La2Ru3Pt [R-3m]
functional: PBEsol
elastic constant C33: 236.1 GPa
elastic constant C44: 52.04 GPa
ν_VRH: 0.390
longitudinal wave velocity of the polycrystalline aggregate: 4.311 km/s
shear sound speed (polycrystalline): 1.830 km/s
Debye temperature from elastic constants: 232.8 K

rhombohedral Ni3IrY2 [R-3m]
functional: PBEsol
elastic constant C33: 250.5 GPa
elastic constant C44: 59.14 GPa
ρ × λ (directional average): 10.13 10⁻¹⁶ Ω m²
basal-plane ρλ: 10.22 10⁻¹⁶ Ω m²
ρλ along the c-axis: 9.973 10⁻¹⁶ Ω m²
ν_VRH: 0.333

Zr3Nb2WN6 [P3m1]
functional: PBEsol
elastic constant C33: 554.9 GPa
elastic constant C44: 127.0 GPa
ν_VRH: 0.283
longitudinal wave velocity of the polycrystalline aggregate: 7.447 km/s
shear sound speed (polycrystalline): 4.098 km/s
Debye temperature from elastic constants: 612.2 K

CuInCl4 [I-4]
functional: PBEsol
elastic constant C33: 16.08 GPa
elastic constant C44: 7.16 GPa
longitudinal wave velocity of the polycrystalline aggregate: 1.831 km/s
shear sound speed (polycrystalline): 1.147 km/s
Debye temperature from elastic constants: 125.1 K

Ca2NF [R-3m]
functional: r2SCAN
elastic constant C33: 114.7 GPa
elastic constant C44: 38.99 GPa
ν_VRH: 0.233
longitudinal wave velocity of the polycrystalline aggregate: 6.765 km/s
shear sound speed (polycrystalline): 3.991 km/s
Debye temperature from elastic constants: 529.4 K

HfSiO4 [P63mc]
functional: PBEsol
elastic constant C33: 147.8 GPa
elastic constant C44: 19.39 GPa
ν_VRH: 0.408
longitudinal wave velocity of the polycrystalline aggregate: 6.607 km/s
shear sound speed (polycrystalline): 2.601 km/s
Debye temperature from elastic constants: 308.8 K

tetragonal Pd2CaSrSi2 [P4mm]
functional: PBEsol
elastic constant C33: 77.72 GPa
elastic constant C44: 34.25 GPa
orientationally averaged unscreened plasma frequency: 4.273 eV
unscreened plasma energy in the basal plane: 4.900 eV
c-axis Drude plasma frequency: 2.599 eV
ρ × λ (directional average): 13.49 10⁻¹⁶ Ω m²

trigonal Os3As2 [P-3m1]
functional: PBEsol
elastic constant C33: 282.0 GPa
elastic constant C44: 91.04 GPa
ν_VRH: 0.362
longitudinal wave velocity of the polycrystalline aggregate: 4.693 km/s
shear sound speed (polycrystalline): 2.185 km/s
Debye temperature from elastic constants: 295.2 K

Sr3Ga3Ge2SbO14 [P321]
functional: PBEsol
elastic constant C33: 196.9 GPa
elastic constant C44: 47.09 GPa
ν_VRH: 0.318
longitudinal wave velocity of the polycrystalline aggregate: 5.545 km/s
shear sound speed (polycrystalline): 2.864 km/s
Debye temperature from elastic constants: 401.1 K

hcp Ir [P63/mmc]
functional: r2SCAN
elastic constant C33: 635.0 GPa
elastic constant C44: 101.0 GPa
highest Γ-point phonon frequency of the simulation cell: 200.3 cm⁻¹
ν_VRH: 0.322
longitudinal wave velocity of the polycrystalline aggregate: 5.104 km/s
shear sound speed (polycrystalline): 2.618 km/s
lab value: Ir (Fm-3m): Poisson's ratio = 0.26; Ir (cubic, Fm-3m): transverse speed of sound = 3.14 km/s (0 K); Ir (fcc, Fm-3m): longitudinal speed of sound = 5380 m/s, or 5.38 km/s (293 K)

tetragonal RuHfTi4 [P4/mmm]
functional: HSE06
elastic constant C33: 185.1 GPa
elastic constant C44: 83.05 GPa
ν_VRH: 0.269
longitudinal wave velocity of the polycrystalline aggregate: 5.609 km/s
shear sound speed (polycrystalline): 3.151 km/s
Debye temperature from elastic constants: 405.1 K

rhombohedral Hf2LaNaO6 [R3]
functional: r2SCAN
elastic constant C33: 200.4 GPa
elastic constant C44: 53.26 GPa
ν_VRH: 0.307
longitudinal wave velocity of the polycrystalline aggregate: 5.621 km/s
shear sound speed (polycrystalline): 2.965 km/s
Debye temperature from elastic constants: 416.5 K